* the reaction CH3CH2OH* → CH3CH2O* + H* on Ir(111): RPBE//rev-vdW-DF2 (remark: not checked against measurements) ΔEr (each adsorbed species calculated separately) 0.30 eV
* single interstitial B atom in a-Ta50Si20N30, initially placed in the largest voids and relaxed, averaged over sites: PBEsol on r2SCAN geometries (remark: the same calculation in r2SCAN missed its lab check; a learned potential made the glass; the glass settled further at some sites; some hops don't start from their lowest state; single hops understate the barrier to diffusion) smallest single-jump activation barrier 0.95 eV, solution energy at the transition state of the lowest-barrier hop (bulk B reference) 1.25 eV
* (110) face of bare molybdenum, ordered monolayer of the thiol C4H10S (R-SH → RS* + ½ H2, R = butyl), 1-molecule cell, 3.58 molecules/nm²: rev-vdW-DF2 (remark: this kind of calculation missed its lab check) SAM thickness (uncoated surface's top atom to molecules' top atom, H atoms excluded) 5.3 Å
* t-ZrO2:Dy (P42/nmc) with 6.25% Dy on the cation sublattice and 1.56% charge-compensating V_O on the O sublattice, unstressed, disorder represented by a single Zr30Dy2O63 quasirandom cell: r2SCAN+rVV10 (remark: not checked against measurements) B_VRH 194 GPa, isotropic aggregate shear modulus, (GV + GR)/2 77 GPa
* amorphous In-Zn-O with In:Zn = 1:1, O atom (bonded to 2 In and 2 Zn; 3.16 Å from the defect) at an O vacancy (charge +2; the missing O was bonded to 2 In and 1 Zn; nearest metals In at 2.1 Å, Zn at 2.2 Å, In at 2.3 Å, Zn at 2.9 Å and In at 2.9 Å): HSE06 on r2SCAN geometries (remark: such values missed their lab check; a learned potential made the glass) C_Q (e²qQ/h) of ¹⁷O -3.17 MHz
* amorphous In-Ga-Zn oxide (In:Ga:Zn = 3:1:2), O atom (bonded to 2 In and 2 Zn; 2.70 Å from the defect) at interstitial H (charge -1; as H on metal; nearest metals In at 1.7 Å, Zn at 2.4 Å, Zn at 2.4 Å, Zn at 2.5 Å and In at 2.8 Å): HSE06 on r2SCAN geometries (remark: such values missed their lab check; a learned potential made the glass; usually not the lowest form at this charge) C_Q (e²qQ/h) of ¹⁷O -2.37 MHz
* Nb5Sr2O9 [P4/mmm, No. 123], r2SCAN lattice parameters and atomic positions: PBEsol + Boltzmann transport with a constant mean free path (remark: the same calculation in r2SCAN missed its lab check; so anisotropic that a polycrystal's value can lie far from the mean) initial slope dρ_H/dB of the ordinary Hall resistivity for B ∥ a at 295 K (negative if electron-like) -2.88 ×10⁻¹⁰ m³/C, ordinary Hall coefficient R0 in the low-field limit (T = 295 K, H ∥ c, negative for electrons) -4.92 ×10⁻¹⁰ m³/C, direction-averaged initial slope dρ_H/dB of the ordinary Hall resistivity at 295 K (negative if electron-like) -3.56 ×10⁻¹⁰ m³/C
* Ge_Si in CsCl-type RuSi(110) (Ru/Si termination, site depth 4.2 Å): rev-vdW-DF2 signed vertical distance of Ge above the clean slab's top atoms -4.21 Å, Ge off-centering distance 0.00 Å, distance between Ge and the closest Ru atom 2.52 Å, distance between Ge and the closest Si atom 2.94 Å, Bader charge on Ge 0.43 e, largest host-lattice atomic displacement u_max 0.05 Å
* gaseous RuOF4, name: tetrafluorooxoruthenium: ωB97M-V//ωB97X-D3(BJ) E(cation//cation) − E(cation//neutral) -0.21 eV
* TaC [Fm-3m], dissolved Ge, rich limits set by the pure elements or spontaneous vacancies, ignoring other compounds: optB86b-vdW on r2SCAN geometries (remark: not checked against measurements) equilibrium Ea for interstitial diffusion from the ground-state site, Ta-rich 8.69 eV, equilibrium Ea for interstitial diffusion from the ground-state site, C-rich 9.28 eV
* ZnGaInO4 [P2/m, No. 10], Li_Zn-Zn_Ga, ordered cation distribution, stable (not metastable) configuration for each charge state: DD-r2SCAN (remark: its two charges lie on unlike sites or axes; not checked against measurements) E(+/0) - E_VBM 1.02 eV, shift per unit pressure of the (+1/0) defect level measured from the valence band edge, ET − EV -10 meV/GPa, ∂(E_CBM − ε(+1/0))/∂P 33 meV/GPa
* gaseous GaMe3: PBE0-D3(BJ) Ga-L bond length (L bound through C) 1.963 Å, intrinsic atomic orbital (IAO) charge of the central Ga atom 0.96 e, QTAIM charge on the central Ga 1.32 e
* organosilicate glass (SiCOH) with one methyl group to three Si (modelled as Si30C10O55H30), one H2 molecule, at one cell's bottleneck, in a ring of 13 Si and 13 O atoms, centred 1.55 Å from the nearest atom of the undisturbed glass, closest contact H to H 2.10 Å, at the transition state: r2SCAN+rVV10 (remark: the glass is a bond-switching model) QTAIM charge of the molecule 0.00 e, molecular bond length d 0.741 Å, maximum atomic displacement of the glass 0.78 Å, E_strain (glass) 0.13 eV
* complexation equilibrium [Ba(H2O)9]²⁺ + C3H2O4²⁻ ⇌ [Ba(C3H2O4)(H2O)6] + 3 H2O in water, ligand, in any protonation state: malonate: r2SCAN-D4/SMD//B3LYP-D4 with 12 explicit outer waters (remark: the same calculation in ωB97M-V/SMD missed its lab check; the method's mean absolute error on like measurements is 1.9 log units) log10 of the complex formation constant at 25 °C 1.5
* CH3C(O)CHCHCHCH* + O* -> CH3C(O)CHCHCHC* + OH* on Ru (0001): harmonic transition-state theory on RPBE//rev-vdW-DF2 (remark: close to its periodic image, so may depend on the cell's size) log10 k_fwd (s⁻¹ per site, unit coverages) at 200 °C -0.4, log10 k_fwd (s⁻¹ per site, unit coverages) at 300 °C 2.0, log10 k_fwd (s⁻¹ per site, unit coverages) at 400 °C 3.7, log10 of the backward rate constant in site⁻¹ s⁻¹ at 300 °C and unit coverages 5.3
* amorphous indium gallium zinc oxide with an atomic ratio of In:Ga:Zn = 4:1:1, O atom (neighbours Ga at 1.94 Å (which has 4 O), Ga at 1.98 Å (3 O), In at 2.23 Å (6 O), In at 2.41 Å (5 O); 1.71 Å from the defect) at an O vacancy (charge 0; the missing O was bonded to 1 In and 2 Ga; nearest metals Ga at 1.4 Å, In at 1.9 Å, Ga at 2.0 Å, In at 3.5 Å and In at 3.6 Å): LAK ΔSCF on r2SCAN geometries (remark: not checked against measurements; a learned potential made the glass) O 1s BE shift vs. mean O BE of the defect-free film 0.82 eV